## PdPt3Ga2 (Pmc21, No. 26)
DFT (r2SCAN) results
volume: 15 Å³/atom